Relaxed structures from a DFT study of P on N's site in Al7BN8 (Cm)

They can include metastable forms and reference structures, such as a clean host or a free molecule. Learned potentials proposed many of the starting structures, and made any amorphous part.

A periodic cell (Al105B15N119P, charge +5, atomic moments summing to 0.7 μB), relaxed in r2SCAN with forces of up to 0.12 eV/Å left:
240
Lattice="9.7746 -9.1373 5.2844 -9.7746 -9.1373 -5.2844 4.8652 -9.1373 -10.5552" pbc="T T T"
N -4.208 -16.897 -14.713
Al 0.016 -13.75 -13.165
Al 0.064 -22.874 -13.111
N -1.821 -19.662 -13.048
N -1.771 -17.036 -13.039
N 0.827 -21.352 -12.266
B -1.886 -18.339 -12.273
N 0.67 -18.304 -12.252
Al -2.386 -15.456 -12.25
N 0.82 -15.236 -12.289
N -4.223 -15.002 -12.253
N 2.996 -15.306 -10.774
N -1.866 -18.265 -10.729
N 2.979 -21.358 -10.632
N -1.747 -15.206 -10.551
Al -4.913 -15.125 -10.563
Al 0.01 -12.157 -10.554
N 3.135 -12.192 -10.573
N -1.886 -12.051 -10.626
Al 4.874 -21.357 -10.495
Al 0.081 -21.311 -10.536
Al 0.071 -18.269 -10.514
N 3.137 -18.308 -10.523
Al 0.136 -15.211 -10.526
N 3.232 -24.392 -10.372
Al 2.566 -13.768 -9.828
N -4.27 -16.631 -9.66
N 5.477 -13.763 -9.657
Al -2.403 -13.706 -9.69
N 0.646 -13.648 -9.659
Al 2.437 -10.736 -9.679
N 5.533 -10.738 -9.718
Al 2.386 -22.855 -9.643
N 5.507 -19.852 -9.594
N 0.607 -19.786 -9.622
Al 2.489 -19.787 -9.632
N 0.622 -16.753 -9.623
Al 2.509 -16.804 -9.646
Al -2.375 -16.681 -9.63
N 5.493 -16.746 -9.626
N -4.276 -13.668 -9.622
N 0.59 -10.664 -9.62
N 5.523 -22.885 -9.535
Al 4.148 -24.301 -8.122
N 7.907 -23.12 -8.006
N 2.959 -13.918 -8.006
Al 4.794 -10.798 -8.049
N 3.343 -7.78 -7.999
Al 4.958 -16.743 -7.854
Al 4.865 -13.746 -7.901
Al 0.96 -13.64 -7.854
Al 0.045 -10.588 -7.851
P 4.958 -8.457 -7.899
Al 6.095 -22.598 -7.78
Al 0.053 -19.783 -7.847
Al 9.87 -19.788 -7.832
N 3.042 -19.697 -7.796
Al 4.93 -19.692 -7.847
N 3.046 -16.986 -7.8
Al 0.062 -16.705 -7.849
Al 9.862 -16.726 -7.836
N -1.853 -16.617 -7.799
N 7.938 -16.563 -7.79
N -2.077 -13.881 -7.784
N 7.914 -13.815 -7.788
Al -4.818 -13.674 -7.837
N -6.735 -10.793 -7.801
N 2.935 -10.818 -7.76
Al -4.827 -10.653 -7.831
N 2.84 -23.043 -7.738
N 7.947 -19.816 -7.697
N -1.84 -10.51 -7.748
N 5.475 -12.163 -7.056
N 10.375 -21.353 -7.009
N 0.645 -21.297 -6.984
Al 2.486 -21.277 -6.961
N 0.812 -18.257 -7.018
B 2.451 -18.282 -7.001
N 10.598 -18.267 -6.98
N 5.552 -18.218 -6.965
Al 2.543 -15.409 -6.964
B -2.459 -15.253 -6.974
N -4.087 -15.221 -7.002
N 0.682 -15.208 -6.978
N 5.693 -15.201 -7.016
B 7.328 -15.188 -7
B -7.311 -12.187 -7.01
N -4.218 -12.169 -6.98
Al 7.34 -12.192 -6.985
N -4.059 -9.12 -7.004
B -2.444 -9.122 -6.956
N 0.662 -9.077 -6.985
Al 2.477 -9.12 -6.984
N 5.843 -21.052 -6.871
Al 7.381 -18.128 -6.932
N 10.461 -15.231 -6.932
Al -2.383 -12.155 -6.936
N 0.853 -12.047 -6.913
B 7.3 -20.729 -6.673
B 2.329 -11.774 -6.744
N 2.974 -18.266 -5.399
N 12.771 -18.339 -5.419
N -1.911 -15.232 -5.399
N 7.843 -15.197 -5.381
N -6.768 -12.21 -5.398
N 2.959 -12.078 -5.388
N -1.913 -9.138 -5.392
N 2.911 -6 -5.397
Al 0.119 -18.26 -5.262
Al 4.869 -18.23 -5.257
Al -0.016 -15.207 -5.282
N 3.14 -15.215 -5.252
Al 5.014 -15.194 -5.255
Al 9.73 -15.227 -5.253
Al -4.876 -12.206 -5.26
N 7.981 -12.159 -5.267
Al 4.872 -12.116 -5.312
N -6.615 -9.181 -5.268
Al -4.739 -9.162 -5.259
Al -0.023 -9.12 -5.26
N 3.105 -9.068 -5.266
N 3.128 -21.298 -5.247
Al 4.982 -21.252 -5.185
N 8.016 -18.212 -5.208
Al 9.88 -18.25 -5.234
N -1.755 -12.196 -5.225
Al 0.09 -12.174 -5.186
Al 4.948 -9 -5.217
Al 0.025 -6.073 -5.176
N 0.604 -19.806 -4.359
Al 2.48 -19.797 -4.358
Al -2.386 -16.778 -4.353
Al 12.261 -16.84 -4.444
N 0.605 -16.71 -4.364
Al 2.486 -16.715 -4.368
Al 2.49 -13.727 -4.37
N 5.459 -13.612 -4.381
Al 7.345 -13.642 -4.366
Al -7.238 -10.672 -4.394
N -4.257 -10.7 -4.35
Al 7.381 -10.669 -4.377
N 5.494 -10.579 -4.438
N -4.288 -7.602 -4.363
Al -2.403 -7.591 -4.374
N 0.584 -4.519 -4.354
N 5.494 -19.714 -4.311
Al 7.364 -19.659 -4.261
N 5.49 -16.736 -4.348
Al 7.354 -16.727 -4.332
N 10.417 -16.709 -4.309
N -4.262 -13.693 -4.329
Al -2.39 -13.696 -4.337
N 0.617 -13.721 -4.339
N 10.318 -13.724 -4.34
Al -2.379 -10.698 -4.345
N 0.599 -10.61 -4.325
Al 2.47 -10.551 -4.301
Al -7.149 -7.712 -4.338
N 0.581 -7.623 -4.347
Al 2.439 -7.587 -4.346
Al 2.451 -4.454 -4.291
Al 0.073 -16.785 -2.595
Al 4.954 -16.734 -2.58
Al 0.094 -13.706 -2.556
Al 4.944 -13.694 -2.593
Al 9.767 -13.63 -2.571
Al -4.718 -10.697 -2.574
Al 4.965 -10.611 -2.6
Al -4.693 -7.633 -2.572
Al 0.064 -7.62 -2.563
Al 4.947 -7.598 -2.573
Al 0.052 -4.588 -2.583
N -1.833 -16.878 -2.489
N 7.925 -16.838 -2.499
Al 9.812 -16.719 -2.548
N 3.038 -16.645 -2.542
N 3.031 -13.835 -2.525
N -1.821 -13.604 -2.475
N 7.881 -13.545 -2.519
N -1.839 -10.822 -2.498
N 7.908 -10.759 -2.537
Al 0.073 -10.689 -2.536
N 3.046 -10.517 -2.506
N 3.04 -7.719 -2.537
N -1.858 -7.524 -2.545
N -1.856 -4.703 -2.541
N 3.049 -4.431 -2.502
B 2.485 -15.296 -1.768
N 5.688 -12.149 -1.763
N 0.837 -3.06 -1.777
N 0.67 -18.276 -1.706
Al 2.51 -18.288 -1.708
N 0.842 -15.269 -1.73
N 5.531 -15.211 -1.739
Al 7.361 -15.198 -1.7
B -2.41 -12.217 -1.703
N 0.668 -12.205 -1.663
Al 2.509 -12.176 -1.701
B 7.312 -12.166 -1.729
Al -2.349 -9.168 -1.692
N 0.83 -9.148 -1.718
B 2.45 -9.142 -1.692
N 5.541 -9.109 -1.724
Al 7.383 -9.124 -1.694
B -2.412 -6.135 -1.744
N 0.667 -6.099 -1.737
Al 2.504 -6.084 -1.696
Al -2.405 -3.06 -1.745
Al -2.336 -15.239 -1.649
N 10.512 -15.164 -1.643
B 11.933 -14.816 -1.419
N 2.986 -15.337 -0.202
N 7.835 -12.168 -0.128
N 2.984 -9.14 -0.107
Al 0.157 -3.115 -0.051
Al 0.274 -15.283 0.016
Al 4.915 -15.25 -0.024
N 7.962 -15.22 0.035
N 3.143 -12.183 0.034
Al 5.03 -12.164 0.01
Al 9.735 -12.157 0.012
Al 0.151 -9.161 0.041
Al 4.886 -9.121 0.003
N 8.016 -9.126 0.029
Al 0.029 -6.134 -0.022
N 3.142 -6.097 0.025
Al 0.021 -0.092 -0.008
Al 5.013 -6.092 0.051
Al 2.638 -13.788 0.74
N 5.47 -13.732 0.896
Al 7.348 -13.72 0.913
Al 2.52 -10.686 0.941
N 5.478 -10.622 0.933
Al 7.368 -10.613 0.905
Al 2.51 -7.577 0.921
N 5.509 -7.638 0.941
Al 2.498 -4.615 0.917
Al 9.844 -10.654 2.698
N 7.914 -10.538 2.748
B 7.359 -9.169 3.552

A periodic cell (Al42B6N47P, charge +6), relaxed in HSE06 with forces of up to 0.10 eV/Å left:
96
Lattice="9.7657 0 0.0055 4.8829 -9.1373 0.0027 -0.0177 0 -10.5579" pbc="T T T"
Al 4.967 -6.077 -10.534
N 12.877 -6.132 -10.546
Al 9.85 -3.061 -10.531
N 7.993 -3.005 -10.549
Al 4.968 0 -10.53
N 5.481 -7.67 -9.675
Al 7.37 -7.633 -9.703
N 10.342 -7.579 -9.67
Al 12.202 -7.607 -9.685
N 5.459 -1.559 -9.673
Al 2.488 -1.504 -9.705
Al 7.319 -1.53 -9.688
N 10.364 -1.467 -9.673
Al 12.242 -4.673 -9.602
N 5.485 -4.552 -9.634
N 10.367 -4.586 -9.632
Al 7.36 -4.464 -9.605
Al 4.81 -7.418 -8.001
Al 9.693 -1.719 -7.998
N 7.967 -7.778 -7.868
Al 9.934 -7.589 -7.888
Al 4.957 -4.578 -7.869
Al 9.841 -4.559 -7.866
Al 5.051 -1.549 -7.891
N 3.084 -1.359 -7.871
N 12.758 -7.493 -7.808
N 3.04 -4.723 -7.793
N 7.924 -4.414 -7.79
N 7.875 -1.643 -7.812
B 3.01 0 -7.183
N 5.556 -6.133 -7.01
Al 7.399 -6.083 -7.033
N 10.604 -6.055 -7.018
B 12.195 -6.032 -6.986
Al 2.517 -3.053 -7.035
N 5.719 -3.081 -7.02
B 7.312 -3.106 -6.988
N 10.439 -3.004 -7.007
N 5.606 0.001 -7.04
Al 7.426 0 -7.009
N 3.081 0 -5.683
N 12.726 -6.079 -5.407
N 7.842 -3.058 -5.41
P 0.102 -0.002 -5.418
Al 4.844 -6.114 -5.316
N 8.019 -6.055 -5.312
Al 9.893 -6.027 -5.288
N 3.136 -3.081 -5.314
Al 5.01 -3.111 -5.291
Al 9.726 -3.024 -5.313
Al 4.97 0 -5.347
N 8.155 0 -5.146
Al 7.546 -7.661 -4.647
Al 2.663 -1.477 -4.65
N 5.492 -7.78 -4.48
N 10.374 -1.358 -4.476
N 10.329 -7.621 -4.429
Al 12.167 -7.559 -4.398
Al 7.361 -4.62 -4.355
Al 2.478 -4.517 -4.357
Al 7.283 -1.579 -4.4
N 5.446 -1.516 -4.431
N 5.476 -4.667 -4.35
N 10.359 -4.47 -4.347
Al 8.959 0 -2.999
N 7.855 -7.668 -2.814
N 2.973 -1.468 -2.817
Al 9.773 -7.603 -2.651
Al 4.89 -1.534 -2.654
N 12.667 -7.818 -2.578
Al 5.998 -7.434 -2.628
Al 9.817 -4.62 -2.581
Al 4.933 -4.518 -2.583
Al 1.117 -1.704 -2.63
N 7.781 -1.317 -2.578
N 7.915 -4.61 -2.46
N 3.031 -4.527 -2.462
N 0.696 0 -1.857
N 10.398 -6.139 -1.757
N 5.515 -2.999 -1.759
Al 2.714 0.001 -1.765
N 5.554 0 -1.758
Al 12.252 -6.214 -1.706
N 5.814 -5.92 -1.663
N 10.698 -3.217 -1.659
Al 7.369 -2.923 -1.708
B 7.11 -0.001 -1.697
B 7.293 -5.592 -1.469
B 2.41 -3.546 -1.471
N 7.8 0 -0.196
N 7.875 -5.997 -0.13
N 2.992 -3.14 -0.132
Al 9.719 0 -0.079
Al 9.783 -6.07 -0.022
Al 4.9 -3.068 -0.024
N 3.113 0 -0.025

A periodic cell (Al42B6N47P, charge +5, net moment 1 μB), relaxed in HSE06:
96
Lattice="9.7657 0 0.0055 4.8829 -9.1373 0.0027 -0.0177 0 -10.5579" pbc="T T T"
Al 4.846 -3.138 -10.515
N 8.002 -3.103 -10.532
N 3.152 -0.073 -10.548
Al 5.017 -0.074 -10.535
N 13.001 -6.13 -10.348
Al 12.251 -7.73 -9.76
Al 7.478 -4.701 -9.822
N 10.284 -4.653 -9.654
Al 12.116 -4.592 -9.661
Al 7.33 -1.629 -9.669
N 10.388 -1.577 -9.674
Al 2.51 -1.54 -9.663
Al 7.479 -7.745 -9.637
N 10.403 -7.643 -9.607
N 5.478 -1.627 -9.61
N 5.555 -7.778 -9.512
N 5.483 -4.663 -9.529
Al 4.113 -5.957 -8.258
P 4.979 -8.338 -8.015
N 13.147 -7.794 -8.033
N 7.878 -4.874 -8.004
Al 9.71 -1.69 -7.991
Al 9.728 -4.603 -7.88
Al 5 -1.482 -7.855
N 7.985 -7.921 -7.77
Al 9.901 -7.598 -7.835
Al 6.07 -4.392 -7.775
N 3.067 -1.394 -7.761
N 2.818 -4.763 -7.743
N 7.872 -1.654 -7.722
N 10.465 -9.096 -6.973
Al 12.284 -9.101 -6.958
Al 7.359 -6.356 -6.969
N 5.499 -5.994 -7.034
N 10.381 -3.051 -7.02
Al 2.479 -3.03 -6.958
B 2.987 -0.075 -6.986
N 10.523 -6.056 -6.92
N 5.81 -2.851 -6.857
B 11.936 -5.688 -6.688
B 7.263 -2.554 -6.662
N 3.014 -0.016 -5.467
N 12.667 -6.015 -5.398
N 7.874 -2.943 -5.356
N 7.958 -6.094 -5.269
Al 4.843 -6.032 -5.311
Al 9.771 -3.02 -5.27
Al 9.828 -9.125 -5.222
N 12.857 -9.084 -5.228
Al 9.807 -6.081 -5.168
N 3.1 -3.051 -5.247
Al 4.958 -3.031 -5.175
Al 4.894 -9.096 -5.059
Al 7.38 -7.585 -4.363
N 5.486 -7.545 -4.4
Al 7.352 -4.598 -4.357
Al 2.522 -1.552 -4.358
N 10.405 -1.507 -4.392
N 10.361 -7.619 -4.322
Al 12.215 -7.582 -4.312
N 5.479 -4.582 -4.349
Al 2.454 -4.484 -4.273
N 10.34 -4.518 -4.34
N 5.475 -1.488 -4.301
Al 7.34 -1.438 -4.268
Al 4.957 -7.64 -2.589
N 7.935 -7.534 -2.551
Al 4.966 -4.576 -2.566
Al 9.835 -4.618 -2.556
Al 9.867 -1.546 -2.578
N 12.82 -7.749 -2.487
Al 9.861 -7.641 -2.541
N 7.922 -4.751 -2.522
N 3.048 -4.459 -2.464
N 3.034 -1.698 -2.511
Al 4.947 -1.575 -2.519
N 7.944 -1.413 -2.499
B 7.373 -6.18 -1.787
N 5.734 -6.139 -1.765
N 10.606 -3.075 -1.754
N 10.476 -6.123 -1.687
B 2.457 -3.073 -1.725
N 5.548 -3.094 -1.662
Al 7.384 -3.084 -1.712
B 7.349 -0.068 -1.721
N 0.683 -0.012 -1.742
Al 2.524 -0.037 -1.716
N 5.735 -0.039 -1.714
Al 12.315 -6.107 -1.646
N 7.857 -6.242 -0.213
N 7.883 -0.099 -0.162
N 2.973 -3.104 -0.088
Al 9.765 -0.118 -0.064
Al 5.163 -6.166 -0.036
Al 9.769 -6.174 -0.017
Al 9.893 -3.11 -0.033

A periodic cell (Al42B6N47P, charge +4), relaxed in HSE06 with forces of up to 0.22 eV/Å left:
96
Lattice="9.7657 0 0.0055 4.8829 -9.1373 0.0027 -0.0177 0 -10.5579" pbc="T T T"
Al 5.134 -6.191 -10.543
Al 4.857 -3.143 -10.517
N 8.012 -3.116 -10.54
N 3.151 -0.075 -10.536
Al 5.015 -0.075 -10.53
N 12.994 -6.155 -10.364
Al 7.474 -4.709 -9.826
Al 12.265 -7.748 -9.735
N 10.305 -4.669 -9.659
Al 2.508 -1.558 -9.672
Al 7.33 -1.645 -9.671
N 10.411 -1.634 -9.72
Al 7.454 -7.753 -9.612
N 10.408 -7.651 -9.606
N 5.509 -4.651 -9.551
Al 12.147 -4.62 -9.648
N 5.475 -1.628 -9.611
N 5.549 -7.799 -9.431
Al 4.118 -6.051 -8.14
N 13.117 -7.806 -8.003
N 7.877 -4.868 -8.007
Al 9.697 -1.667 -8.041
P 4.968 -8.485 -7.9
Al 9.727 -4.594 -7.889
Al 4.997 -1.477 -7.855
N 7.998 -7.909 -7.757
Al 9.907 -7.593 -7.834
Al 6.056 -4.367 -7.793
N 3.066 -1.387 -7.76
N 2.831 -4.775 -7.737
N 7.845 -1.691 -7.737
N 10.457 -9.095 -6.971
Al 12.276 -9.125 -6.966
Al 7.34 -6.344 -6.964
N 5.514 -5.904 -6.983
Al 2.469 -3.027 -6.963
N 10.373 -3.038 -7.042
B 2.988 -0.063 -6.981
N 10.524 -6.049 -6.919
N 5.791 -2.843 -6.848
B 11.938 -5.689 -6.684
B 7.248 -2.563 -6.671
N 3.021 -0.006 -5.458
N 12.672 -6.007 -5.387
N 7.87 -2.942 -5.36
N 7.962 -6.091 -5.264
Al 4.858 -6.011 -5.282
Al 9.773 -2.994 -5.287
Al 9.833 -9.119 -5.221
N 12.874 -9.08 -5.243
Al 4.949 -9.029 -5.206
Al 9.809 -6.073 -5.17
N 3.097 -3.041 -5.248
Al 4.956 -3.024 -5.166
Al 7.375 -7.575 -4.353
N 5.487 -7.522 -4.372
Al 7.355 -4.592 -4.357
N 10.338 -4.503 -4.35
Al 2.506 -1.541 -4.363
N 10.394 -1.461 -4.424
N 10.369 -7.611 -4.324
Al 12.231 -7.593 -4.319
N 5.483 -4.562 -4.319
Al 2.453 -4.476 -4.274
N 5.487 -1.479 -4.299
Al 7.362 -1.421 -4.278
Al 4.958 -7.653 -2.578
Al 9.834 -4.618 -2.567
Al 9.87 -1.523 -2.597
N 12.82 -7.754 -2.486
Al 9.866 -7.642 -2.543
N 7.939 -7.539 -2.542
N 7.922 -4.753 -2.52
Al 4.972 -4.584 -2.542
N 3.051 -4.466 -2.465
N 3.036 -1.694 -2.514
Al 4.952 -1.573 -2.522
N 7.947 -1.413 -2.501
B 7.369 -6.19 -1.766
N 10.612 -3.077 -1.784
N 5.729 -6.149 -1.729
N 10.474 -6.123 -1.693
B 2.459 -3.084 -1.733
N 5.556 -3.088 -1.664
Al 7.393 -3.083 -1.714
B 7.357 -0.071 -1.715
N 0.68 -0.013 -1.715
Al 2.518 -0.039 -1.703
N 5.736 -0.04 -1.709
Al 12.315 -6.117 -1.641
N 7.868 -6.257 -0.205
N 7.889 -0.111 -0.153
N 2.989 -3.124 -0.09
Al 9.908 -3.135 -0.058
Al 9.777 -6.184 -0.014
Al 9.783 -0.124 -0.012

A periodic cell (Al42B6N47P, charge +3, net moment 1 μB), relaxed in HSE06 with forces of up to 0.15 eV/Å left:
96
Lattice="9.7657 0 0.0055 4.8829 -9.1373 0.0027 -0.0177 0 -10.5579" pbc="T T T"
Al 4.828 -3.057 -10.552
N 12.903 -6.07 -10.535
N 8.001 -3.061 -10.541
N 3.093 -0.009 -10.503
Al 4.965 -0.011 -10.531
Al 7.333 -1.471 -9.913
Al 12.226 -7.565 -9.709
Al 2.462 -4.594 -9.653
N 5.456 -1.568 -9.657
N 10.283 -1.567 -9.727
Al 2.376 -1.486 -9.709
N 5.503 -7.651 -9.642
Al 7.397 -7.641 -9.622
N 10.364 -7.604 -9.644
N 10.336 -4.618 -9.624
N 5.47 -4.542 -9.608
Al 7.341 -4.531 -9.634
Al 9.415 -1.916 -8.12
N 7.717 -1.322 -8.079
Al 4.825 -7.376 -7.983
Al 9.948 -7.632 -7.857
Al 4.902 -4.564 -7.854
Al 5.833 -1.598 -7.867
N 12.758 -7.355 -7.816
Al 9.837 -4.669 -7.848
N 3.003 -4.61 -7.799
N 8.044 -7.694 -7.734
N 7.9 -4.479 -7.724
N 2.468 -1.051 -7.625
P 0.939 -0.333 -7.222
Al 12.322 -8.972 -6.988
N 5.543 -6.079 -6.984
N 10.614 -6.111 -6.976
B 12.204 -6.037 -6.962
N 10.305 -3.113 -7.033
Al 2.372 -3.027 -6.962
N 5.57 -0.024 -6.967
B 7.829 -8.929 -6.86
Al 7.381 -6.135 -6.919
N 5.779 -3.185 -6.916
B 7.244 -3.511 -6.726
N 7.985 -9.066 -5.351
N 12.754 -6.067 -5.409
N 7.851 -3.128 -5.387
N 12.889 -9.134 -5.256
Al 4.878 -6.087 -5.259
Al 9.753 -3.079 -5.277
N 3.107 -3.008 -5.293
Al 9.872 -9.136 -5.221
N 8.017 -6.09 -5.215
Al 9.898 -6.096 -5.229
Al 4.972 -3.055 -5.211
Al 4.931 -9.127 -5.018
Al 2.497 -4.517 -4.363
N 10.389 -4.546 -4.362
N 10.4 -1.572 -4.363
Al 2.528 -1.531 -4.352
Al 7.363 -1.521 -4.363
N 5.528 -7.571 -4.33
Al 7.417 -7.557 -4.295
N 10.405 -7.623 -4.328
Al 12.261 -7.605 -4.349
Al 7.356 -4.653 -4.277
N 5.48 -4.599 -4.332
N 5.504 -1.524 -4.341
Al 9.855 -7.6 -2.552
Al 4.95 -4.551 -2.555
Al 9.852 -4.603 -2.589
Al 4.969 -1.535 -2.556
Al 9.846 -1.533 -2.558
N 12.817 -7.722 -2.54
Al 4.968 -7.604 -2.544
N 7.937 -7.475 -2.469
N 7.933 -4.725 -2.483
N 3.041 -4.413 -2.521
N 3.046 -1.645 -2.517
N 7.934 -1.416 -2.546
B 12.225 -9.08 -1.755
N 10.608 -3.068 -1.777
B 2.453 -3.049 -1.752
Al 7.391 -9.134 -1.694
N 10.594 -9.134 -1.729
N 5.727 -6.082 -1.724
B 7.35 -6.098 -1.692
N 10.441 -6.09 -1.701
Al 12.275 -6.069 -1.706
Al 7.381 -3.072 -1.719
N 5.545 -3.048 -1.695
N 0.672 -0.003 -1.736
N 12.754 -9.067 -0.24
N 7.857 -6.093 -0.082
Al 9.895 -3.121 -0.064
N 2.951 -3.039 -0.108
Al 5.03 -6.069 0.003
Al 9.753 -6.106 -0.005
Al 9.753 -0.005 -0.032

A periodic cell (Al42B6N47P, charge +2), relaxed in HSE06 with forces of up to 0.13 eV/Å left:
96
Lattice="9.7657 0 0.0055 4.8829 -9.1373 0.0027 -0.0177 0 -10.5579" pbc="T T T"
N 12.894 -6.05 -10.538
N 7.998 -3.064 -10.544
Al 4.828 -3.041 -10.546
N 3.098 0 -10.503
Al 4.971 -0.005 -10.526
Al 7.36 -1.469 -9.899
N 5.502 -7.6 -9.711
Al 12.238 -7.551 -9.7
N 5.477 -1.558 -9.655
N 10.273 -1.553 -9.721
Al 2.37 -1.456 -9.664
Al 7.385 -7.631 -9.633
N 10.374 -7.598 -9.645
Al 2.461 -4.577 -9.644
N 10.336 -4.616 -9.617
N 5.469 -4.527 -9.614
Al 7.34 -4.529 -9.631
Al 9.464 -1.85 -8.07
N 7.732 -1.332 -8.067
Al 4.876 -7.435 -8.012
Al 9.948 -7.637 -7.858
Al 4.899 -4.572 -7.857
Al 5.849 -1.592 -7.862
N 12.778 -7.345 -7.822
Al 9.836 -4.663 -7.84
N 3.002 -4.592 -7.796
N 8.052 -7.697 -7.746
N 7.899 -4.487 -7.723
N 2.465 -1.069 -7.642
P 0.894 -0.227 -7.152
Al 12.35 -8.966 -6.984
N 5.541 -6.082 -7.003
N 10.617 -6.114 -6.978
B 12.213 -6.044 -6.971
N 10.302 -3.118 -7.021
Al 2.369 -2.988 -6.96
N 5.592 -0.018 -6.965
B 7.789 -8.952 -6.877
Al 7.376 -6.148 -6.927
N 5.781 -3.185 -6.919
B 7.247 -3.515 -6.728
N 7.994 -9.083 -5.35
N 12.758 -6.077 -5.409
N 7.853 -3.137 -5.383
Al 4.883 -6.114 -5.276
Al 9.759 -3.083 -5.265
N 3.106 -3.014 -5.286
N 8.015 -6.104 -5.218
Al 9.899 -6.108 -5.232
Al 4.969 -3.062 -5.215
Al 4.991 -0.007 -5.23
N 8.01 -0.006 -5.244
Al 0.079 -0.053 -5.045
N 10.39 -4.562 -4.357
Al 2.498 -4.526 -4.368
Al 7.368 -1.522 -4.358
N 5.521 -7.597 -4.332
Al 7.408 -7.578 -4.306
N 10.411 -7.632 -4.327
Al 12.272 -7.619 -4.348
Al 7.354 -4.664 -4.284
N 5.477 -4.612 -4.344
N 10.391 -1.616 -4.297
Al 2.514 -1.541 -4.344
N 5.507 -1.533 -4.339
Al 4.973 -7.609 -2.552
Al 9.853 -7.602 -2.555
Al 9.854 -4.6 -2.584
Al 4.947 -4.55 -2.568
Al 4.967 -1.535 -2.555
N 12.818 -7.72 -2.532
N 7.935 -7.478 -2.477
N 7.933 -4.722 -2.489
N 3.039 -4.413 -2.521
N 3.047 -1.647 -2.508
Al 9.842 -1.544 -2.532
N 7.927 -1.415 -2.533
N 10.608 -3.077 -1.75
Al 7.391 -9.134 -1.689
N 10.593 -9.133 -1.727
B 12.227 -9.08 -1.747
N 5.727 -6.072 -1.744
B 7.348 -6.09 -1.699
N 10.438 -6.092 -1.702
Al 12.272 -6.067 -1.706
Al 7.375 -3.071 -1.716
B 2.45 -3.04 -1.736
N 5.539 -3.05 -1.696
N 0.674 -0.005 -1.734
N 12.757 -9.06 -0.233
N 7.865 -6.082 -0.09
N 2.951 -3.017 -0.09
Al 4.878 -9.121 -0.031
Al 9.758 -6.102 -0.001
Al 5.024 -6.046 -0.017
Al 9.892 -3.111 -0.039

A periodic cell (Al42B6N47P, charge +1, net moment 1 μB), relaxed in HSE06:
96
Lattice="9.7657 0 0.0055 4.8829 -9.1373 0.0027 -0.0177 0 -10.5579" pbc="T T T"
Al 5.018 -6.067 -10.545
N 12.907 -6.094 -10.533
N 8.02 -3.059 -10.543
N 3.109 -0.005 -10.527
Al 4.988 -0.005 -10.546
Al 9.751 -0.014 -10.531
N 10.364 -7.594 -9.66
Al 12.219 -7.585 -9.689
N 5.483 -1.553 -9.666
Al 7.338 -1.568 -9.695
N 10.376 -1.547 -9.669
N 5.49 -7.631 -9.608
Al 7.395 -7.646 -9.627
Al 2.488 -4.607 -9.648
N 10.37 -4.615 -9.634
N 5.487 -4.533 -9.626
Al 7.372 -4.539 -9.643
Al 2.506 -1.509 -9.641
Al 9.66 -1.813 -7.99
Al 9.923 -7.622 -7.862
Al 4.751 -7.305 -7.942
Al 9.834 -4.62 -7.857
Al 4.951 -4.512 -7.85
Al 5.042 -1.52 -7.868
N 8.029 -7.732 -7.8
N 12.697 -7.442 -7.814
N 3.034 -4.694 -7.801
N 7.918 -4.452 -7.799
N 7.824 -1.707 -7.827
N 3.156 -1.413 -7.809
P 0.843 -0.021 -7.08
Al 7.39 -6.102 -6.984
N 10.591 -6.092 -6.987
B 12.181 -6.064 -6.98
N 5.543 -6.01 -6.98
B 7.304 -3.069 -6.991
N 10.427 -3.118 -6.998
Al 2.508 -3.036 -6.992
N 5.712 -3.042 -6.987
B 2.771 -0.007 -7.03
N 5.583 -0.002 -6.99
Al 7.419 -0.01 -6.985
N 7.948 -9.136 -5.398
N 12.74 -6.086 -5.398
N 7.86 -3.044 -5.404
Al 9.83 -9.134 -5.259
Al 4.874 -6.072 -5.263
N 8 -6.093 -5.255
N 3.117 -3.04 -5.261
Al 9.757 -3.044 -5.283
N 12.807 -9.131 -5.206
Al 9.874 -6.083 -5.245
Al 4.994 -3.045 -5.245
Al 14.6 -9.095 -4.965
Al 7.395 -7.587 -4.36
Al 7.37 -4.602 -4.364
Al 2.485 -4.527 -4.367
N 10.371 -4.535 -4.358
Al 2.516 -1.541 -4.371
N 5.498 -7.551 -4.297
N 10.362 -7.617 -4.336
Al 12.218 -7.608 -4.336
N 5.491 -4.584 -4.348
N 5.484 -1.511 -4.339
Al 7.343 -1.522 -4.341
N 10.381 -1.539 -4.34
Al 9.833 -7.603 -2.561
Al 9.837 -4.592 -2.587
Al 4.957 -4.549 -2.577
Al 4.951 -1.535 -2.566
N 12.807 -7.743 -2.505
Al 4.959 -7.599 -2.519
N 7.918 -7.487 -2.508
N 7.922 -4.709 -2.518
N 3.041 -4.436 -2.522
N 3.033 -1.652 -2.517
Al 9.846 -1.526 -2.537
N 7.929 -1.396 -2.512
N 10.606 -3.064 -1.753
N 5.542 -9.134 -1.696
N 5.723 -6.073 -1.721
B 7.346 -6.091 -1.717
N 10.432 -6.091 -1.712
Al 12.27 -6.082 -1.698
B 2.463 -3.054 -1.73
Al 7.387 -3.059 -1.705
N 5.55 -3.045 -1.714
Al 2.5 -0.001 -1.696
N 5.716 -0.001 -1.737
B 7.341 -0.001 -1.722
N 7.861 -6.096 -0.12
N 2.982 -3.057 -0.132
N 7.873 -0.005 -0.124
Al 9.757 -6.098 -0.007
Al 4.877 -3.051 -0.009
Al 9.917 -3.09 -0.017
